Formula, Symmetry, System, Theory, Remark, Result
wurtzite gallium nitride, -, "fluorine–phosphorus defect pair (F_i–P_N), charge +1, atom: F with 1 P at 1.68 Å and 1 Ga at 1.94 Å, part of the defect", PBEsol ΔSCF on r2SCAN geometries, "such values missed their lab check, which had only other elements", core-level F 1s binding-energy shift (relative to F on N's site at charge +2) -0.03 eV
clean (111) surface of rhodium, -, "F atom (bonded to 3 Rh of the surface; one of 2 alike) of reacted ClF3 (split into Cl (on Rh) and 3 × F (on Rh)), 1.01 nm⁻² coverage", RPBE ΔSCF on r2SCAN+rVV10 geometries, not checked against measurements; other products may be lower, "core-level F 1s binding-energy shift (relative to F bonded to Cl in gaseous ClF3, the mean over its unlike such atoms, after adding the adsorbate-free surface's work function) -5.35 eV"
"hydroxylated MgO(111), with 13.1 bridging OH per nm²", -, "F atom (in C2F3O2; bonded to C; accepting an H bond from O; one of 3 alike) of the adsorbed product of the step OH* + CF3COOH → O2CCF3* + H2O, coverage 1.09 per nm²", PBEsol ΔSCF on r2SCAN+rVV10 geometries, not checked against measurements; the product may have lower forms, core-level F 1s binding-energy shift (relative to F bonded to C in gaseous CF3COOH) -2.79 eV
Ru(0001) slab with an ordered (2×2) overlayer of O adatoms in threefold hcp positions (¼ monolayer), -, "F atom (bonded to B, and to Ru of the surface) of intact adsorbed BF3, 0.99 nm⁻² coverage", PBEsol ΔSCF on r2SCAN+rVV10 geometries, not checked against measurements, "core-level F 1s binding-energy shift (relative to F bonded to B in gaseous BF3, after adding the adsorbate-free surface's work function) -4.60 eV"
"bare NiSi(010), in the setting Pnma, whose b is the shortest axis", -, "F atom (bonded to Mo; 4.3 Å above the adsorbate-free surface's top heavy atom; one of 2 alike) of intact adsorbed MoF6, coverage 0.89 per nm²", PBEsol ΔSCF on r2SCAN+rVV10 geometries, "not checked against measurements; the thin slab distorts; the surface is metastable, as it has a lower form; partly dissociated, with a bond stretched by over 18%; at best metastable, as a reacted form is lower; a charge-transfer final state, so the main line may lie higher", "core-level F 1s binding-energy shift (relative to F bonded to Mo in gaseous MoF6, after adding the adsorbate-free surface's work function) -4.26 eV"
bare Si(100) p(2×2) surface with tilted dimers, -, "F atom (in C2F3O2; bonded to C; one of 3 alike) of reacted CF3COOH (split into C2F3O2 (on Si) and H (on Si)), 0.85 nm⁻² coverage", HSE06 ΔSCF on r2SCAN+rVV10 geometries, not checked against measurements; other products may be lower, core-level F 1s binding-energy shift (relative to F bonded to C in gaseous CF3COOH) -2.14 eV
anatase TiO2, I41/amd, "Al on Ti's site next to F on O's site, charge 0, atom: F with 1 Al at 1.91 Å, 2 Ti at 2.09 to 2.26 Å and 1 O at 2.42 Å, part of the defect", r2SCAN ΔSCF, "such values missed their lab check, which had only other elements", core-level F 1s binding-energy shift (relative to F on O's site at charge +1) -0.01 eV; initial-state part of the F 1s shift (relative to F on O's site at charge +1) -0.23 eV; final-state (screening) part of the F 1s shift (relative to F on O's site at charge +1) 0.22 eV
alpha-quartz silica, P3221, "fluorine–sulfur defect pair (F_i–S_O), charge +1, atom: F with 1 S at 1.63 Å, part of the defect", HSE06 ΔSCF on r2SCAN geometries, "such values missed their lab check, which had only other elements", core-level F 1s binding-energy shift (relative to F on O's site at charge +1) -2.12 eV
"(111)-oriented CoSi2 with a bare surface ending in the atomic planes Si, Co, Si", -, "F atom (bonded to Si of the surface; one of 2 alike) of reacted XeF2 (split into Xe (with no bond to the surface) and 2 × F (on Si)), 0.91 nm⁻² coverage", PBEsol ΔSCF on r2SCAN+rVV10 geometries, not checked against measurements; other products may be lower, "core-level F 1s binding-energy shift (relative to F bonded to Xe in gaseous XeF2, after adding the adsorbate-free surface's work function) -1.60 eV"
clean (110) surface of tungsten, -, "F atom (bonded to 2 W of the surface; one of 2 alike) of reacted F2 (split into 2 × F (on W)), 0.88 nm⁻² coverage", PBEsol ΔSCF on r2SCAN+rVV10 geometries, not checked against measurements; other products may be lower, "core-level F 1s binding-energy shift (relative to F bonded to F in gaseous F2, after adding the adsorbate-free surface's work function) -7.43 eV"
clean (10-10)-oriented AlN surface, -, "F atom (in F4W; bonded to W, and to Al of the surface; one of 2 alike) of reacted WF6 (split into F4W (on Al and N) and 2 × F (on Al)), 1.08 nm⁻² coverage", HSE06 ΔSCF on r2SCAN+rVV10 geometries, not checked against measurements; other products may be lower, core-level F 1s binding-energy shift (relative to F bonded to W in gaseous WF6) -2.95 eV
monoclinic hafnia, P21/c, "fluorine–fluorine defect pair (F_O–F_O), charge -2, on the O site with 3 Hf at 2.04 to 2.14 Å, atom: F with 4 Hf at 2.25 to 2.67 Å, 1 F at 2.29 Å and 5 O at 2.49 to 2.71 Å, part of the defect", HSE06 ΔSCF on r2SCAN geometries, "such values missed their lab check, which had only other elements", core-level F 1s binding-energy shift (relative to F on O's site at charge +1) -1.79 eV
bare (010)-oriented β-Ga2O3 surface, -, "F atom (in C5HF6O2; bonded to C; F-C 1.33 Å; one of 3 alike) of reacted hexafluoroacetylacetone (enol) (split into C5HF6O2 (on Ga and O) and H (on O)), 0.73 nm⁻² coverage", r2SCAN ΔSCF on r2SCAN+rVV10 geometries, "not checked against measurements; the surface is metastable, as it has a lower form; other products may be lower", "core-level F 1s binding-energy shift (relative to F bonded to C in gaseous Hhfac, 1.34 Å from its heavy neighbour) -0.40 eV; initial-state part of the F 1s shift (relative to F bonded to C in gaseous Hhfac, 1.34 Å from its heavy neighbour) 0.56 eV; final-state (screening) part of the F 1s shift (relative to F bonded to C in gaseous Hhfac, 1.34 Å from its heavy neighbour) -0.96 eV"
"O-covered Ir(111) (0.25 ML, fcc sites, 2×2)", -, "F atom (bonded to Ir of the surface; one of 3 alike) of reacted ClF3 (split into Cl (on Ir) and 3 × F (on Ir)), 0.98 nm⁻² coverage", RPBE ΔSCF on r2SCAN+rVV10 geometries, not checked against measurements; other products may be lower, "core-level F 1s binding-energy shift (relative to F bonded to Cl in gaseous ClF3, the mean over its unlike such atoms, after adding the adsorbate-free surface's work function) -5.55 eV"
hydroxylated wurtzite ZnO(0001) (5.6 bridging OH/nm²), -, "F atom (in F5W; bonded to W, and to Zn of the surface) of the adsorbed product of the step O-H* + WF6 → O-WF5* + HF, 0.92 nm⁻² coverage", PBEsol ΔSCF on r2SCAN+rVV10 geometries, not checked against measurements; the slab has an unscreened polarization field; the product may have lower forms, core-level F 1s binding-energy shift (relative to F bonded to W in gaseous WF6) -5.70 eV
sinoite (disilicon dinitride oxide), -, "fluorine–boron defect pair (F_O–B_Si), charge 0, atom: F with 1 Si at 1.61 Å, part of the defect", HSE06 ΔSCF on r2SCAN geometries, "such values missed their lab check, which had only other elements", core-level F 1s binding-energy shift (relative to F on O's site at charge +1) -2.87 eV
clean amorphous InGaZnO4, -, "F atom (in a molecule with no bond to the surface; bonded to Cl; 0.4 Å above the adsorbate-free surface's top heavy atom) of intact adsorbed ClF3, 0.86 nm⁻² coverage", HSE06 ΔSCF on r2SCAN+rVV10 geometries, "not checked against measurements; one small patch, and a learned potential made the glass; partly dissociated, with a bond stretched by over 18%; at best metastable, as a reacted form is lower; less sure, as electrons probably drifted into a level that the hole pulls down", "core-level F 1s binding-energy shift (relative to F bonded to Cl in gaseous ClF3, 1.71 Å from its heavy neighbour) -0.57 eV"
amorphous Si3N4 with 4.3 NH2 and 4.3 NH per nm², -, "F atom (bonded to W; one of 5 alike) of intact adsorbed WF6, coverage 0.86 per nm²", HSE06 ΔSCF on r2SCAN+rVV10 geometries, "not checked against measurements; one small patch, and a learned potential made the glass; the surface is metastable, as it has a lower form; partly dissociated, with a bond stretched by over 18%; less sure, as electrons probably drifted into a level that the hole pulls down", core-level F 1s binding-energy shift (relative to F bonded to W in gaseous WF6) -4.22 eV
distorted form of the adsorbate-free c-TaN(100) surface, -, "F atom (bonded to Ta of the surface; F-surface Ta 1.88 Å) of reacted hexafluorobutadiene (split into C4F2 (on N and Ta) and 4 × F (on Ta)), 0.65 nm⁻² coverage", r2SCAN ΔSCF on r2SCAN+rVV10 geometries, "not checked against measurements; the thin slab distorts; the surface is metastable, as it has a lower form; the slab is probably too thin, so it may be 0.4 eV off; other products may be lower", "core-level F 1s binding-energy shift (relative to F bonded to C in gaseous C4F6, 1.31 Å from its heavy neighbour, after adding the adsorbate-free surface's work function) -6.83 eV; initial-state part of the F 1s shift (relative to F bonded to C in gaseous C4F6, 1.31 Å from its heavy neighbour, after adding the adsorbate-free surface's work function) -3.48 eV; final-state (screening) part of the F 1s shift (relative to F bonded to C in gaseous C4F6, 1.31 Å from its heavy neighbour, after adding the adsorbate-free surface's work function) -3.35 eV"
bare alpha-Al2O3 (0001), -, "F atom (bonded to C; one of 2 alike) of intact adsorbed CHF3, 0.73 nm⁻² coverage", HSE06 ΔSCF on r2SCAN+rVV10 geometries, not checked against measurements, core-level F 1s binding-energy shift (relative to F bonded to C in gaseous CHF3) -0.16 eV
4H-silicon carbide, -, "fluorine–phosphorus defect pair (F_i–P_Si), 4H polytype, charge 0, on the Si site with 4 C at 1.88 to 1.89 Å, atom: F with 3 Si at 1.86 to 1.88 Å and 6 C at 2.24 to 2.29 Å, part of the defect", HSE06 ΔSCF on r2SCAN geometries, "such values missed their lab check, which had only other elements", core-level F 1s binding-energy shift (relative to F on C's site at charge +1) -2.38 eV
clean (111) surface of copper, -, "F atom (bonded to 3 Cu of the surface) of adsorbed atomic F, 1.14 nm⁻² coverage", PBEsol ΔSCF on r2SCAN+rVV10 geometries, not checked against measurements, "core-level F 1s binding-energy shift (relative to F bonded to H in gaseous HF, after adding the adsorbate-free surface's work function) -6.24 eV"
bixbyite indium(III) oxide, -, "fluorine–germanium defect pair (F_i–Ge_In), charge 0, on the In site with 6 O at 2.18 Å, atom: F with 4 In at 2.17 to 2.68 Å and 6 O at 2.43 to 2.71 Å, part of the defect", r2SCAN ΔSCF, "such values missed their lab check, which had only other elements", core-level F 1s binding-energy shift (relative to F on O's site at charge +1) -1.71 eV; initial-state part of the F 1s shift (relative to F on O's site at charge +1) -1.89 eV; final-state (screening) part of the F 1s shift (relative to F on O's site at charge +1) 0.18 eV
clean (001)-oriented C54 TiSi2 surface, -, "F atom (bonded to Si; one of 2 alike) of intact adsorbed SiF4, 0.64 nm⁻² coverage", RPBE ΔSCF on r2SCAN+rVV10 geometries, "not checked against measurements; the thin slab distorts; the surface is metastable, as it has a lower form; a bond of the surface opens", "core-level F 1s binding-energy shift (relative to F bonded to Si in gaseous SiF4, after adding the adsorbate-free surface's work function) -4.33 eV"
Mo(110)-(2×1) with 0.5 ML of O in threefold hollow sites, -, "F atom (bonded to W, and to Mo of the surface; one of 2 alike) of intact adsorbed WF6, 0.89 nm⁻² coverage", PBEsol ΔSCF on r2SCAN+rVV10 geometries, not checked against measurements, "core-level F 1s binding-energy shift (relative to F bonded to W in gaseous WF6, after adding the adsorbate-free surface's work function) -3.75 eV"
ordered Hf0.5Zr0.5O2, Pc, "fluorine–carbon defect pair (F_O–C_O), polar orthorhombic phase, Hf and Zr in alternate (001) planes, charge +1, on the O site with 2 Zr at 2.04 to 2.16 Å and 1 Hf at 2.13 Å and the O site with 2 Hf at 2.04 to 2.13 Å and 1 Zr at 2.17 Å, atom: F with 2 Hf at 2.14 to 2.21 Å, 1 Zr at 2.46 Å and 4 O at 2.53 to 2.75 Å, part of the defect", HSE06 ΔSCF on r2SCAN geometries, "such values missed their lab check, which had only other elements", core-level F 1s binding-energy shift (relative to F on O's site at charge +1) -0.32 eV